Task: estimate the PBE0-D3(BJ) result for the gas-phase reaction AsMe2(NHtBu) → AsMe2 + NHtBu.
Answer: d(As-N) to the leaving ligand in the reactant 1.857 angstrom, total Wiberg-Mayer bond order to the leaving ligand 0.92, k$_{rel}$ (relaxed force constant) of the bond undergoing dissociation 274 N/m, QTAIM charge of the leaving ligand in the reactant -0.49 e and electronic dissociation energy to unrelaxed fragments 275 kJ/mol

Q: What does r2SCAN + Landauer transport give for O-decorated Σ11 (113)[1$\bar{1}$0] STGB of FCC Ir (taking the place of iridium atoms, 1.17 solute atoms per square nanometre) (remark: this method missed its lab check on pure metals' clean boundaries; may not be converged)?
A: The RA_doped − RA_clean is 0.075 fΩ m², the specific resistance is 0.361 fΩ m², the R̄ is 42.4 % and the G/A (Landauer) is 1.174 ×10¹⁵ S/m².

Q: What does ωB97M-V//ωB97X-D3(BJ) give for the gas-phase dissociative ionization e⁻ + CrO2(NH2)2 → CrO(NH2)2 + O⁺ + 2 e⁻ (remark: not checked against measurements; unsure, as CCSD(T) disagrees; the double hybrid and the other functionals disagree; a structure keeps a stray imaginary mode)?
A: The thermochemical onset at 0 K is 18.04 eV.

Q: What does BEEF-vdW on rev-vdW-DF2 geometries give for an ordered monolayer of the thiol C8H18S (R-SH → RS* + H*, R = octyl, H* on a surface anion) on bare rutile TiO2(110) (3.49 molecules per nm², 2 per cell) (remark: this kind of calculation missed its lab check; sensitive to the slab's thickness; such changes were mostly too negative; protons moved, so the layer isn't quite the equation's product)?
A: The work function change upon coating (vacuum level shift, no band bending) is -1.13 eV.

Task: estimate the optB88-vdW//rev-vdW-DF2 result for the reaction SiI3N(C(CH3)(NCH3))(CH3)* → Me-amd* + SiI3* on Ru/Si-terminated CsCl-type RuSi(110) (Me-amd: N,N'-dimethylacetamidinate) (remark: not checked against measurements; a lower, chelated state may have been missed).
Answer: reaction energy with each species adsorbed separately -1.87 eV

Task: estimate the r2SCAN result for a Zn atom (bonded to 4 O; 2.84 Å from the defect) at an O vacancy (charge 0; the missing O was bonded to 1 In, 1 Ga and 2 Zn; nearest metals In at 1.7 Å, Ga at 1.7 Å, Zn at 2.4 Å, Zn at 2.8 Å and In at 3.6 Å) in InGaZnO$_{4}$ with an amorphous structure (remark: such values missed their lab check; a learned potential made the glass).
Answer: ⁶⁷Zn quadrupolar coupling constant C_Q 27.1 MHz and η$_{Q}$ 0.79

Q: What does transition-state theory on rev-vdW-DF2//r2SCAN+rVV10 give for (cyclopentadienyl)tris(dimethylamido)hafnium adsorbed on a full inhibitor layer of methanesulfonic acid (bound by MeSO3H → CH3SO3* + ½ H2; 6.1 per nm²) on pristine W(110) (10 Pa gas pressure, 1.48 nm² cell) (remark: not checked against measurements; with estimated vibrations)?
A: The log10 of the fractional coverage of physisorbed or chemisorbed intact molecules in equilibrium with the gas at 250 °C, not counting reactions is -9.1.

Task: estimate the scalar-relativistic r2SCAN result for the tellurium–rhenium neutral-atom pair in isolation (minimum-energy electronic state among those found).
Answer: ε$_{HOMO}$(R = 0.9 Å) -3.80 eV, ε$_{HOMO}$(R = 1 Å) -4.13 eV, ε$_{HOMO}$(R = 1.1 Å) -4.05 eV, ε$_{HOMO}$(R = 1.2 Å) -3.88 eV, ε$_{HOMO}$(R = 1.3 Å) -3.85 eV and ε$_{HOMO}$(R = 1.4 Å) -4.47 eV

Q: What does B3LYP-D4/C-PCM give for the 2nd Si-N scission intermediate (Si nitride model cluster: Si(NH$_{2}$)$_{2}$F-NHSiH$_{3}$, etchant: HF, solvent: water) (4 further explicit waters, etchant at 1 mol/L, associative path; at this point: adduct)?
A: The interatomic distance r(Si-N) for the bond to the departing group is 1.779 angstrom, the length of the new Si-O bond is 2.006 angstrom and the bond angle between the newly attached and departing groups is 171 °.

Q: What does HSE06 on r2SCAN geometries give for an O atom (bonded to 4 In; 3.06 Å from the defect) at an O vacancy (charge 0; the missing O was bonded to 4 In; nearest metals In at 1.8 Å, In at 2.0 Å, In at 2.6 Å, In at 3.0 Å and In at 3.7 Å) in amorphous In2O3 (remark: such values missed their lab check; a learned potential made the glass; it may ionize in a larger cell)?
A: The nuclear quadrupole coupling constant C_Q of ¹⁷O is -3.21 MHz.

Task: estimate the r2SCAN+rVV10//rev-vdW-DF2 result for the reaction Ni(PF$_{3}$)$_{4}$(g) + 1/3 Si$_{3}$H$_{8}$(g) → NiSi(s) + 4 PF$_{3}$(g) + 4/3 H$_{2}$(g) (remark: this method missed its lab check, putting depositions too far uphill).
Answer: reaction energy without zero-point or thermal corrections 1.44 eV, Gibbs reaction energy at 200 °C, all gases at 1 bar each -1.55 eV, Gibbs reaction energy at 300 °C, all gases at 1 bar each -2.11 eV and Gibbs reaction energy at 400 °C, all gases at 1 bar each -2.65 eV

Task: estimate the r2SCAN result for an In atom (bonded to 6 O; 3.28 Å from the defect) at an O vacancy holding one H (charge +1; as H on metal; the missing O was bonded to 1 In and 3 Zn; nearest metals Zn at 1.9 Å, Zn at 1.9 Å, Zn at 2.5 Å, In at 2.7 Å and In at 3.3 Å) in amorphous In-Zn oxide (In:Zn = 1:3) (remark: not checked against measurements; a learned potential made the glass; the structure isn't a minimum in HSE06; without the cell's charged background, about 0.2 eV higher per unit of positive charge; with the core hole its sign may differ).
Answer: ΔE$_{B}$(In 1s, initial state) with respect to the pristine-film In average 0.13 eV and initial-state In 1s core-level binding energy shift relative to the same atom in the defect-free structure 0.16 eV

Task: estimate the HSE06-D3(BJ)//r2SCAN+rVV10 result for the reaction AlCl3(CO)2* + 3 H* (on O) → Al vacancy holding 3 H + AlCl3(CO)2(g) at a top Al atom (originally bonded to 3 O) on clean α-Al$_{2}$O$_{3}$(0001) (periodic surface cell, 1.37 nm² in area) (remark: not checked against measurements; a state may be metastable; the last uptake includes an O atom's return to its site).
Answer: desorption energy of the volatile etch product 2.61 eV

Q: What does ωB97M-V//ωB97X-D3(BJ) give for the gas-phase dissociation InMe2(OMe) → InMe2 + OCH3 (remark: not checked against measurements)?
A: The bond strength (BDE, 0 K) is 3.35 eV.

Task: estimate the r2SCAN+rVV10 result for a slab model of the tetragonal Hf$_{0.5}$Zr$_{0.5}$O$_{2}$ (110) surface (P42/nmc, free-standing, 6 cation layers) (indices in the a, b, c = 3.6, 3.6, 5.2 Å setting, Hf/Zr alternating plane by plane, after adsorption of 1 H$_{2}$O per side per 26 Å² cell) (remark: not checked against measurements; it may have no barrier to the lower form; sensitive to the arrangement of H; only metastable; the k-mesh can miss a band edge).
Answer: mean IE of the two faces 6.77 eV, mean of the top- and bottom-surface EAs 2.60 eV and calculated band gap (counting any surface states) 4.2 eV

Task: estimate the r2SCAN ΔSCF on r2SCAN+rVV10 geometries result for a C atom (bonded to O and 2 C) of intact adsorbed acetylacetone (enol) on clean c-TaN(100) with a distorted structure (coverage 0.65 × 10¹⁴ cm⁻²) (remark: its lab check passed, but had no case like this; the thin slab distorts; the surface is metastable, as it has a lower form; the slab is probably too thin, so it may be 0.4 eV off; at best metastable, as a reacted form is lower).
Answer: Fermi-referenced C 1s XPS binding energy calibrated to a single measured peak 286.32 eV

Task: estimate the HSE06 on r2SCAN+rVV10 geometries result for TiO$_{2}$ in the anatase structure with 1 Ti vacancy accompanying 4 Ti-site Ta per 16 formula units (relaxed to zero stress, lowest-energy configuration sampled) (remark: the same calculation in r2SCAN+rVV10 missed its lab check; the rutile cell can't hold a distortion that may lower it; these methods wrongly put other TiO2 phases below rutile).
Answer: total energy with respect to the rutile phase -59.1 meV per formula unit

Q: What does PBEsol ΔSCF on r2SCAN+rVV10 geometries give for a surface Si atom (bonded to 3 Si, and to O of the adsorbate; 0.1 Å above the adsorbate-free surface's top heavy atom) beside reacted acetylacetone (enol) (turned into C5H9O2 (with H from the slab, on Si)) on hydrogen-passivated Si(110) surface with one H per outermost Si atom (coverage 0.80 × 10¹⁴ cm⁻²) (remark: other products may be lower)?
A: The binding energy E$_{b}$ of the silicon 2p3/2 level with respect to the vacuum level of the surface without adsorbates (calibrated to one measured line) is 104.79 eV and the Si 2p3/2 core-level shift with respect to the substrate line is 0.76 eV.

Q: What does r2SCAN give for Sb segregated at the Σ5 (310)[001] symmetric tilt grain boundary in fcc Cu (segregation site: most open Cu, boundary area per solute atom = 0.81 nm²) (remark: this method missed its lab check)?
A: The segregation energy relative to a substitutional site in bulk Cu (negative = favorable segregation) is -1.00 eV.

Q: What does r2SCAN give for fluorine on the oxygen site (F$_\text{O}$) in α-quartz SiO$_{2}$ (charge +1, C1 symmetry, atom: the defect's F, with 2 Si as neighbours)?
A: The angle between two F–Si bonds at the central fluorine atom is 145 °.

Q: What does optB88-vdW//r2SCAN+rVV10 give for the reaction Hf(NEtMe)4 → HfC12H32N4(H)* (in which the surface's O-H bond parts, with what it took from the surface in brackets; Hf(NEtMe)4 = tetrakis(ethylmethylamido)hafnium) at a full inhibitor layer of butylphosphonic acid (bound by BuPO3H2 + OH* → PC4H10O3* + H2O; 3.3 per nm²) on a-HfO$_{2}$ with a surface OH coverage of 6.7 per nm² (1.19 nm² of surface per supercell) (remark: not checked against measurements; an unconfirmed saddle; one patch of a glass that a learned potential made)?
A: The TS energy relative to separated reactants is 0.47 eV, the transition-state energy relative to the adsorbed state is 1.58 eV and the change in transition-state energy due to the inhibitor (inhibited − uninhibited, most favorable site on each) is 2.20 eV.

Task: estimate the HISS result for an O vacancy plus added NH near the interface between amorphous Al$_{2}$O$_{3}$ and the amorphous In$_{3}$GaZn$_{2}$O$_{8}$ beneath it (0.4 Å from interface 1 on the amorphous In$_{3}$GaZn$_{2}$O$_{8}$ side) (remark: one site in one model; a lower structure may be missing; not checked against measurements).
Answer: BE relative to a free NH radical (positive = bound), charge state +2 initial and final 1.47 eV and energy released on capture of a gas-phase NH radical (E$_{F}$ = E$_{VBM}$ + E$_{g}$ in amorphous In$_{3}$GaZn$_{2}$O$_{8}$) 3.99 eV

Task: estimate the B3LYP-D4/C-PCM result for the third TS in the Ge-O bond-breaking reaction between HF$_{2}$⁻(aq) and the GeO$_{2}$ model cluster Ge(OH)F$_{2}$-OGe(OH)$_{3}$ (3 further explicit waters, etchant at 1 mol/L, associative path; at this point: H transfer).
Answer: interatomic distance r(Ge-O) for the bond to the departing group 1.957 angstrom and magnitude of the imaginary frequency ν‡ 597 cm^-1

Q: What does PBE0-D3(BJ)/SMD//B3LYP-D4 give for Ge–Si bond oxidation in GeH(SiH$_{3}$)$_{2}$-SiH$_{3}$ (SiGe model cluster) by aqueous HO$_{2}$⁻ (stepwise oxidative pathway, 1 M etchant, 3 added explicit waters) (remark: this method missed its lab check)?
A: The free energy of the pre-reaction complex with respect to the isolated reactants at 25 °C is 30.3 kJ/mol, the G$_{rel}$ of the 1st TS (forming Si–O bond, 25 °C, zero at separated reactants) is 38.4 kJ/mol, the ΔG for forming the first intermediate from the separated reactants at 25 °C, prior to bond cleavage is 11.3 kJ/mol, the relative Gibbs free energy of intermediate 2 at 25 °C (bond broken and not replaced, separated reactants = 0) is 13.7 kJ/mol, the Gibbs energy of the third transition state relative to the separated reactants (Ge-O forms and O-O breaks, 25 °C) is 47.8 kJ/mol and the ΔG(separated reactants → product complex) at 25 °C is -386.4 kJ/mol.

Q: What does PBE0-D3(BJ)//ωB97X-D3(BJ) give for dissociative ionization of gaseous TiI3 into TiI2 + I⁺ + 2 e⁻ by electron impact (remark: not checked against measurements; includes a large, rough spin-orbit shift)?
A: The thermochemical onset at 0 K is 13.27 eV.

Task: estimate the HSE06 result for the complex formed by carbon on the silicon site and a missing silicon atom (C$_\text{Si}$–V$_\text{Si}$) in zinc-blende Si$_{0.5}$Ge$_{0.5}$ (an ordered alloy, charge +1, spin 1/2, about Cs symmetry, nucleus: Si with 4 Ge at 2.40 to 2.41 Å, 6.12 Å from the atom with the most spin, mean of 2 alike) (remark: sensitive to the k-mesh; the isotropic part lacks core polarization).
Answer: isotropic hyperfine constant a(²⁹Si) -9.01 MHz and A$_{dip}$(²⁹Si) (A∥ = A$_{iso}$ + 2A_dip) -1.76 MHz

Task: estimate the HSE06 ΔSCF result for a Ga atom (bonded to 2 N at 2.00 to 2.01 Å and 1 Al at 2.77 Å; 2.3 Å from the defect's centre; 0.5 Å into the Al0.25Ga0.75N from the interface at the Ga face (0001) of Al0.25Ga0.75N) at an N vacancy (charge +1; 1.5 Å into the Al0.25Ga0.75N from the interface at the Ga face (0001) of Al0.25Ga0.75N) in a stack of (0001) Al$_{0.25}$Ga$_{0.75}$N capped with Al$_{2}$O$_{3}$ (remark: atoms' shifts narrowly missed their lab check; one small model of the interface; the glass has partly ordered; includes a wider rearrangement of the stack; atoms move off their sites).
Answer: Ga 2p BE shift vs. the same atom without the defect -0.26 eV

Q: What does r2SCAN give for substitutional P on the Si site at the Si-terminated CoSi$_{2}$(111)/Ta-terminated WC-type TaN(0001) coincidence interface (one solute per 0.86 nm² of interface, lattice-matched at 7:12 surface cells with a 10.9° twist, mismatch strain of -2.2% and -2.2% taken up by TaN) (remark: this method missed its lab check; an idealized interface, with no sites tried inside the TaN; the conductor would break within itself first)?
A: The Rice-Wang change in cleavage work per impurity atom (negative when embrittling), impurity left on the CoSi$_{2}$ side of the cleaved interface is -0.29 eV and the ΔW$_{sep}$ (solute on the CoSi$_{2}$ fracture surface) is -0.05 J m⁻².

Task: estimate the PBE0-D3(BJ)//ωB97X-D3(BJ) result for the gas-phase ligand exchange SiBr4 + SiH3N(CH3)2 → SiBr3N(CH3)2 + SiH3Br (remark: not checked against measurements; part of the path wasn't followed, so the barrier may be higher).
Answer: enthalpy barrier at 298 K with respect to the free reactants on the singlet potential energy surface 65.0 kJ/mol

Q: What does r2SCAN + Landauer transport give for the C interstitial solute at the 22° (10 $\bar{9}$ $\bar{1}$ 7)/(5 $\bar{1}$1 6 7) asymmetric GB in hcp-Ru (101 sites prescreened with a machine-learned potential, this one at rank 31 from the most stable, 0.84 solute atoms per square nanometre) (remark: this method missed its lab check on pure metals' clean boundaries; the solute changed the boundary's structure)?
A: The RA_doped − RA_clean is -0.015 fΩ m², the specific resistance is 0.648 fΩ m², the mean probability of electron backscattering into the (10 $\bar{9}$ $\bar{1}$ 7) grain for incidence from that grain is 50.1 %, the mean probability of electron backscattering into the (5 $\bar{1}$1 6 7) grain for incidence from that grain is 51.3 % and the G/A (Landauer) is 0.7831 ×10¹⁵ S/m².

Q: What does optB88-vdW//r2SCAN+rVV10 give for an inhibitor layer of ethanol (bound by EtOH → C2H5O* + H*, opening a bond of the surface) on amorphous Si$_{3}$N$_{4}$ with 4.3×10¹⁴ cm⁻² NH$_{2}$ and 4.3×10¹⁴ cm⁻² NH (1.16 nm² of surface per supercell) (remark: r2SCAN+rVV10 missed its lab check on layers' densities and losses; one more molecule would fit; one patch of a glass that a learned potential made; sensitive to the site; the slab has a lower form; this layer may not form)?
A: The reaction energy per molecule for raising the grafting density from 0.9 to 1.7 nm⁻² is -1.46 eV and the reaction energy per molecule for raising the grafting density from 1.7 to 2.6 nm⁻² is -0.98 eV.

Task: estimate the transition-state theory on rev-vdW-DF2//r2SCAN+rVV10 result for the ligand transfer F* + SiCl2(CH3)2 → Cl* + SiFCl(CH3)2, which hands Cl to a top La atom (originally bonded to 9 F) on LaF$_{3}$ (0001) surface (periodic surface cell, 1.33 nm² in area) (remark: r2SCAN+rVV10 missed its lab check on barriers; other bonds change too).
Answer: log10 of the rate per empty site in s⁻¹ for gas-phase reactant at 1 Torr crossing the barrier at 150 °C -1.3, log10 of the rate per empty site in s⁻¹ for gas-phase reactant at 1 Torr crossing the barrier at 250 °C -0.9, log10 of the rate per empty site in s⁻¹ for gas-phase reactant at 1 Torr crossing the barrier at 350 °C -0.6, log10 of the first-order rate constant in s⁻¹ for reaction of the adsorbed reactant at 150 °C 4.7, log10 of the first-order rate constant in s⁻¹ for reaction of the adsorbed reactant at 250 °C 6.1 and log10 of the first-order rate constant in s⁻¹ for reaction of the adsorbed reactant at 350 °C 7.1